{"compound": "Ti2Ni3Cu", "space_group": "#164", "method": "GGA-PBEsol", "C33 [GPa]": 291.1, "C44 [GPa]": 26.37, "polycrystalline Poisson's ratio ν (Hill average)": 0.389, "longitudinal sound speed in the polycrystalline material [km/s]": 5.651, "transverse sound velocity vt of the polycrystalline aggregate [km/s]": 2.414, "elastic-constant Debye temperature TD [K]": 352.6}
{"compound": "BaPd2Ga", "space_group": "#194", "method": "GGA-PBEsol", "C33 [GPa]": 82.02, "C44 [GPa]": 12.62, "polycrystalline Poisson's ratio ν (Hill average)": 0.345, "longitudinal sound speed in the polycrystalline material [km/s]": 3.390, "transverse sound velocity vt of the polycrystalline aggregate [km/s]": 1.651, "elastic-constant Debye temperature TD [K]": 194.5}
{"compound": "Sc4IrBi2", "space_group": "#140", "method": "GGA-PBEsol", "C33 [GPa]": 135.5, "C44 [GPa]": 21.20, "polycrystalline Poisson's ratio ν (Hill average)": 0.294, "longitudinal sound speed in the polycrystalline material [km/s]": 3.611, "transverse sound velocity vt of the polycrystalline aggregate [km/s]": 1.951, "elastic-constant Debye temperature TD [K]": 226.0}
{"compound": "LaNiCuSi2", "space_group": "#129", "method": "GGA-PBEsol", "C33 [GPa]": 201.8, "C44 [GPa]": 95.30, "polycrystalline Poisson's ratio ν (Hill average)": 0.256, "longitudinal sound speed in the polycrystalline material [km/s]": 5.911, "transverse sound velocity vt of the polycrystalline aggregate [km/s]": 3.384, "elastic-constant Debye temperature TD [K]": 443.3}
{"compound": "Pb5S4Se", "space_group": "#87", "method": "GGA-PBEsol", "C33 [GPa]": 146.9, "C44 [GPa]": 18.93, "polycrystalline Poisson's ratio ν (Hill average)": 0.269, "longitudinal sound speed in the polycrystalline material [km/s]": 3.592, "transverse sound velocity vt of the polycrystalline aggregate [km/s]": 2.019, "elastic-constant Debye temperature TD [K]": 225.1}
{"compound": "LaNi2In", "space_group": "P63/mmc", "method": "GGA-PBEsol", "C33 [GPa]": 90.04, "C44 [GPa]": 32.03, "polycrystalline Poisson's ratio ν (Hill average)": 0.308, "longitudinal sound speed in the polycrystalline material [km/s]": 3.832, "transverse sound velocity vt of the polycrystalline aggregate [km/s]": 2.016, "elastic-constant Debye temperature TD [K]": 250.2}
{"compound": "Cs2RbAg3As2", "space_group": "#166", "method": "r2SCAN meta-GGA", "C33 [GPa]": 41.41, "C44 [GPa]": 6.96, "ΔH_mix relative to Cs3Ag3As2 (R-3m) and Rb3Ag3As2 (R-3m) [meV/atom]": 23.49, "polycrystalline Poisson's ratio ν (Hill average)": 0.370, "longitudinal sound speed in the polycrystalline material [km/s]": 2.374, "transverse sound velocity vt of the polycrystalline aggregate [km/s]": 1.077}
{"compound": "Ti4GaSn", "space_group": "P-6m2", "method": "GGA-PBEsol", "C33 [GPa]": 240.4, "C44 [GPa]": 61.89, "polycrystalline Poisson's ratio ν (Hill average)": 0.279, "longitudinal sound speed in the polycrystalline material [km/s]": 5.853, "transverse sound velocity vt of the polycrystalline aggregate [km/s]": 3.243, "elastic-constant Debye temperature TD [K]": 420.8}
{"compound": "LaYMg5Cd", "space_group": "#123", "method": "GGA-PBEsol", "C33 [GPa]": 64.33, "C44 [GPa]": 39.14, "highest Γ-point phonon frequency of the simulation cell [1/cm]": 245.0, "ΔH_mix relative to LaYCd6 (P4/mmm) and LaYMg6 (P4/mmm) [meV/atom]": 6.664, "polycrystalline Poisson's ratio ν (Hill average)": 0.238, "longitudinal sound speed in the polycrystalline material [km/s]": 4.472}
{"compound": "Mg3Ga", "space_group": "R-3m", "method": "GGA-PBEsol", "C33 [GPa]": 78.58, "C44 [GPa]": 19.08, "polycrystalline Poisson's ratio ν (Hill average)": 0.291, "longitudinal sound speed in the polycrystalline material [km/s]": 4.978, "transverse sound velocity vt of the polycrystalline aggregate [km/s]": 2.705, "elastic-constant Debye temperature TD [K]": 330.8}
{"compound": "Mg2Zr2Ti", "space_group": "#139", "method": "GGA-PBEsol", "C33 [GPa]": 98.88, "C44 [GPa]": 50.92, "polycrystalline Poisson's ratio ν (Hill average)": 0.269, "longitudinal sound speed in the polycrystalline material [km/s]": 5.168, "transverse sound velocity vt of the polycrystalline aggregate [km/s]": 2.906, "elastic-constant Debye temperature TD [K]": 348.2}
{"compound": "CsRu2P2", "space_group": "#139", "method": "r2SCAN meta-GGA", "C33 [GPa]": 59.49, "C44 [GPa]": 20.56, "polycrystalline Poisson's ratio ν (Hill average)": 0.253, "longitudinal sound speed in the polycrystalline material [km/s]": 4.256, "transverse sound velocity vt of the polycrystalline aggregate [km/s]": 2.447, "elastic-constant Debye temperature TD [K]": 284.8}